Simulation summary

harmonic transition-state theory on optB88-vdW//rev-vdW-DF2 run on reaction Ru(MeCp)2* + O* → Ru(cyclo[C(CH2)CHCHCHCH])(MeCp)* + OH* on Ru(0001) (remark: the same calculation in rev-vdW-DF2 missed its lab check on barriers) finished: log10 of the forward rate constant in s⁻¹ at 200 °C, per site at unit coverages = -2.1, log10 of the forward rate constant in s⁻¹ at 300 °C, per site at unit coverages = 0.5, log10 of the forward rate constant in s⁻¹ at 400 °C, per site at unit coverages = 2.4, log10(k_rev/s⁻¹) at 300 °C, per site at unit coverages = -9.3
harmonic transition-state theory on RPBE//rev-vdW-DF2 run on the reaction SiH3OH* → SiH2OH* + H* on Mo(110) (remark: it probably has a faster way to split) finished: log10 of the forward rate constant in s⁻¹ at 200 °C = 9.4, log10 of the forward rate constant in s⁻¹ at 300 °C = 9.9, log10 of the forward rate constant in s⁻¹ at 400 °C = 10.3, log10(k_rev/s⁻¹) at 300 °C, per site at unit coverages = 6.7, common logarithm of the reaction probability per molecule striking the surface from the gas at 300 °C = 0.0
harmonic transition-state theory on r²SCAN+rVV10//rev-vdW-DF2 run on the reaction Ir(acac)2* + O* → Ir(CH3C(O)CC(CH3)O)(acac)* + OH* on Ir(211), acac: acetylacetonate (remark: the same calculation in rev-vdW-DF2 missed its lab check on barriers; the barrier may be too low, as DFT didn't follow the whole path; the barrier may be far too high, as the path may not begin at the reactant's lowest pose) finished: log10 of the forward rate constant in s⁻¹ at 200 °C, per site at unit coverages = -13.8, log10 of the forward rate constant in s⁻¹ at 300 °C, per site at unit coverages = -9.1, log10 of the forward rate constant in s⁻¹ at 400 °C, per site at unit coverages = -5.9, log10(k_rev/s⁻¹) at 300 °C, per site at unit coverages = -13.0
harmonic transition-state theory on RPBE//rev-vdW-DF2 run on RhCl(CO)₂* → Rh(CO)₂* + Cl* on Rh(111) with 6.0 × 10¹⁴ Cl atoms/cm² present beforehand, slab cell with a surface area of 1.01 nm² (remark: an adsorbed state may be short-lived; no saddle, and the path may rise further; may be too fast, as any rise to the separated fragments isn't counted) finished: log10 of the forward rate constant in s⁻¹ at 200 °C = -9.1, log10 of the forward rate constant in s⁻¹ at 300 °C = -5.3, log10 of the forward rate constant in s⁻¹ at 400 °C = -2.6